Calculated properties

Task: estimate the DFT (LDA) result for the (100) surface of MnNiP [P4/nmm] (8.4 Å film).
Answer: work function Φ 4.6 eV

Q: What does SevenNet-0+D3(BJ) (machine-learned potential) give for a nanosheet of ScSb3Se4Te2 [Pm, #6] (2 layers)?
A: The energy of cleavage is 0.4 J m-2.

Q: What does DFT (LDA) give for a Pb substitutional on La in lanthanum cuprate [Cmce, #64] (1 in 8)?
A: The density of states within about 0.4 eV of the Fermi energy is 0.173 states/eV per atom.

Task: estimate the hybrid DFT (HSE06) result for dinickel silicide [P4/nmm, #129].
Answer: density of states within about 0.2 eV of the Fermi energy 0.124 states/eV per atom

Task: estimate the hybrid DFT (HSE06) result for a S substitutional on N (site 2 of 2) in TaCrN [P31m, #157] (1 in 9).
Answer: substitution energy 0.8 eV

Task: estimate the PET-OMAD-S (machine-learned potential) result for the (100) surface of RbSrCl2Br [P4/mbm] (11.4 Å film).
Answer: specific surface energy 0.2 J m-2

Q: What does HSE06+D3 give for ordered HfS1.5Te0.5 [Pm, #6]?
A: The average layer-to-layer distance is 6.399 Å.

Q: What does DFT-PBEsol give for a neutral vacancy on the S sublattice (site 1 of 6) in CdHg3Zn2S6 [P3m1, #156] (36-atom cell, from the pure elements)?
A: The defect formation energy is 1.6 eV.

Task: estimate the MS2 result for the (11-20) Mg2Pb3S3Se2 surface [R3m, #160] (8.1 Å film) (remark: doubtful: the cells may differ in a second way, such as a distortion that only some of them made, so their differences needn't come from the stated change).
Answer: conduction band minimum below the vacuum level 3.2 eV

Q: What does rev-vdW-DF2 give for ZrSe2Cl2 [C2/m, #12]?
A: The formation enthalpy is -1.4 eV/atom.

Q: What does DFT-PBEsol give for Ta2PtGe2 [C2/m, #12]?
A: The formation enthalpy is -0.3 eV/atom.

Task: estimate the DFT-PBEsol result for a Cd substitutional on Ga (site 7 of 7) in Ga7AlN5As3 [P1, #1] (1 in 14).
Answer: density of states within about 0.4 eV of the Fermi energy 0.089 states/eV per atom

Task: estimate the DFT-PBEsol result for Hf6MnAsP [P-6, #174].
Answer: theoretical density 12.69 g/cc, average nearest-neighbor distance ⟨d_NN⟩ 2.661 Å, lattice parameter along the a axis 7.303 Å, c 3.490 Å, average nearest-neighbor distance around As (CN = 9) 2.841 Å and average nearest-neighbor distance around P (CN = 9) 2.769 Å

Q: What does DFT (r2SCAN) give for the (11-20) Zr2WVC4 surface [R3m, #160] (7.9 Å film)?
A: The average nearest-neighbor distance ⟨d_NN⟩ is 2.082 Å, the vertical distance between the film's topmost and bottommost nuclei is 6.529 Å and the smallest interatomic separation is 1.876 Å.

Q: What does SOGGA give for CsK2I3 [P-3m1, #164]?
A: The calculated bandgap is 3.7 eV.

Q: What does hybrid DFT (HSE06) give for the (11-20) Hf2TaC2N surface [P3m1, #156] (4.8 Å film) (remark: doubtful: it includes the strain energy of another functional's geometry)?
A: The specific surface energy is 3.6 J m-2.

Q: What does DFT-PBEsol give for GaAl2P2As [I-4m2]?
A: The c13 is 60.04 GPa, the c33 is 123.1 GPa, the c44 is 57.77 GPa, the Poisson's ratio from the Hill-averaged bulk and shear moduli is 0.264 and the hardness (Vickers, empirical estimate) is 6.857 GPa.

Task: estimate the hybrid DFT (HSE06) result for Cs2AgGaCl6 [Fm-3m, #225].
Answer: calculated E_g^dir 2.530 eV

Q: What does hybrid DFT (HSE06) give for a neutral vacancy on the Ba sublattice in Ba2Pd6AlB [C2/m, #12] (30-atom cell, from the pure elements) (remark: doubtful: it includes the strain energy of another functional's geometry)?
A: The defect formation energy is 3.0 eV.

Q: What does DFT (r2SCAN) give for a thin film exposing the (10-10) face of Zr3CoNi2Al3 (about 12 Å thick (on the ordered crystal's own axes), with Fe for the outermost Ni) (remark: doubtful)?
A: The calculated bandgap is 0.0 eV.

Task: estimate the HISS result for the (1 1 0) Fe4Pt surface [I4/m, #87] (13.8 Å film) (remark: doubtful: it includes the strain energy of another functional's geometry).
Answer: specific surface energy 1.8 J m-2

Q: What does MACE-MPA-0 (machine-learned potential) give for a neutral vacancy on the O sublattice (4-fold site) in AgPd2AuO4 [P2/m, #10] (24-atom cell, from the pure elements)?
A: The defect formation energy is 1.7 eV.

Q: What does DFT-PBEsol give for Ti5In [P-62m, #189]?
A: The c33 is 215.2 GPa, the c44 is 48.58 GPa, the Poisson's ratio from the Hill-averaged bulk and shear moduli is 0.308, the longitudinal wave velocity of the polycrystalline aggregate is 5.779 km s⁻¹, the S-wave velocity of the polycrystalline material is 3.043 km s⁻¹ and the θ_D from elastic constants is 391.5 K.

Task: estimate the SOGGA result for the (1 0 0) WAl surface [P4/nmm, #129] (13.0 Å film).
Answer: work function Φ 4.2 eV